LAK on r2SCAN geometries predicts that an O atom (bonded to 2 In and 2 Ga; to 1 In and 2 Ga without the defect; 3.24 Å from the defect) at an O vacancy (charge 0; the missing O was bonded to 2 In and 1 Ga; nearest metals Ga at 1.6 Å, In at 1.7 Å, In at 2.7 Å, In at 2.9 Å and Ga at 3.4 Å) in amorphous In-Ga mixed oxide with a molar In-to-Ga ratio of 1:2 (remark: such values missed their lab check; a learned potential made the glass; the sign means little, as η is near 1) has a quadrupole coupling C_Q of ¹⁷O of -2.91 MHz.
r2SCAN predicts that an O atom (bonded to 1 In, 1 Ga and 1 Zn; 3.32 Å from the defect) at interstitial H (charge -1; as a hydroxyl; nearest metals Ga at 2.3 Å, Zn at 2.5 Å, In at 2.6 Å, In at 2.8 Å and Zn at 2.8 Å) in a-In–Ga–Zn–O with cation ratio In:Ga:Zn = 3:1:2 (remark: such values missed their lab check; a learned potential made the glass; it may ionize in a larger cell; metals trap two of the electrons, and in HSE06 such forms are almost never as stable as charge +1) has a quadrupole coupling C_Q of ¹⁷O of 4.02 MHz and a field-gradient asymmetry η of 0.37.
r2SCAN with semicore states gives an O atom (bonded to 3 In and 1 Ga at 2.05 to 2.28 Å) in amorphous In-Ga-Zn oxide (In:Ga:Zn = 3:1:1) (defect-free, quenched sample 7) (remark: such values missed their lab check; a learned potential made the glass) a quadrupole coupling C_Q of ¹⁷O of -1.97 MHz.
LAK on r2SCAN geometries predicts that an O atom (bonded to 3 In and 1 Zn at 1.90 to 2.25 Å) in amorphous In-Zn mixed oxide with a molar In-to-Zn ratio of 2:1 (defect-free, melt-quenched sample 6) (remark: such values missed their lab check; a learned potential made the glass) has a quadrupole coupling C_Q of ¹⁷O of 1.47 MHz.